Computed values

## NiZrGeAs (space group P4/nmm)
vdW-DF-C09 results
density of states within about 0.2 eV of the Fermi energy: 0.770 states/eV per atom
spin polarization near E$_F$: -16.30 %
largest atomic spin magnetic moment: 0.122 μ_B

## Ti$_3$S$_2$Se$_2$Te$_2$ (space group #156)
optB88-vdW results
density of states within about 0.2 eV of the Fermi energy: 0.521 states/eV per atom

## MoV$_2$Te$_6$ (space group #12), -0.75% uniaxial strain along [100]
rMS-RPBEl results
remark: doubtful
density of states within about 0.2 eV of the Fermi energy: 0.365 states/eV per atom

## W$_2$HfSi$_2$C$_5$ (space group #160)
PBEsol results
remark: doubtful: the average over energy may be far from the value at the Fermi level itself, and can even change the other way
density of states within about 0.2 eV of the Fermi energy: 0.338 states/eV per atom

## L10 IrNb, +1% uniaxial strain along [001]
SCAN results
density of states within about 0.2 eV of the Fermi energy: 0.776 states/eV per atom
mean Fermi velocity ⟨v$_F$⟩: 6.431 10⁵ m/s

## La$_6$GePb$_2$ (space group #38)
HSE06 results
density of states within about 0.2 eV of the Fermi energy: 0.631 states/eV per atom

## Au$_3$Pt$_5$ (space group #166)
PBEsol results
remark: doubtful
density of states within about 0.2 eV of the Fermi energy: 0.842 states/eV per atom

## GaAl$_4$N$_4$As (space group #119)
MVS results
density of states within about 0.2 eV of the Fermi energy: 0.091 states/eV per atom

## LuGeSi (space group #63)
r2SCAN results
density of states within about 0.2 eV of the Fermi energy: 0.362 states/eV per atom
modulus of rigidity (Hill average): 59.62 GPa
Young's modulus (Voigt–Reuss–Hill average): 144.7 GPa
Poisson's ratio (Voigt–Reuss–Hill average): 0.214
v$_L$ (polycrystal): 4.546 km s⁻¹
isotropic aggregate V$_S$: 2.743 km s⁻¹

## PtLi7 (space group Fm-3m)
HSE06 results
remark: doubtful: the k-mesh, or the interpolation on it, may be too coarse
density of states within about 0.2 eV of the Fermi energy: 0.247 states/eV per atom

## Al$_3$CoTi$_4$ (space group #8), +1% biaxial strain in the (001) plane
PBEsol results
density of states within about 0.2 eV of the Fermi energy: 0.939 states/eV per atom
strain energy per atom: 1.613 meV per atom
mean in-plane stress σ$_∥$ (positive = tensile): 1.792 GPa

## Re$_2$NbS$_4$Se$_2$ (space group #156)
r2SCAN+D3(BJ) results
density of states within about 0.2 eV of the Fermi energy: 0.677 states/eV per atom

## MnPSe$_4$ (space group #12)
rev-vdW-DF2 results
density of states within about 0.2 eV of the Fermi energy: 0.267 states/eV per atom
spin polarization near E$_F$: -24.55 %
largest atomic spin magnetic moment: 2.440 μ_B

## Al$_3$PtIr$_2$ (space group #123)
PBEsol results
density of states within about 0.2 eV of the Fermi energy: 0.205 states/eV per atom
modulus of rigidity (Hill average): 96.22 GPa
Young's modulus (Voigt–Reuss–Hill average): 253.0 GPa
elastic stiffness c11: 403.2 GPa
elastic stiffness c12: 114.8 GPa
elastic stiffness c13: 189.2 GPa

## HgHF (space group #129)
PBEsol results
density of states within about 0.2 eV of the Fermi energy: 0.177 states/eV per atom

## Hf3Rh (space group Cmcm), on the lattice of Ti3Rh
r2SCAN results
density of states within about 0.2 eV of the Fermi energy: 0.686 states/eV per atom
modulus of rigidity (Hill average): 88.45 GPa
Young's modulus (Voigt–Reuss–Hill average): 240.4 GPa
Poisson's ratio (Voigt–Reuss–Hill average): 0.359
v$_L$ (polycrystal): 4.863 km s⁻¹
isotropic aggregate V$_S$: 2.283 km s⁻¹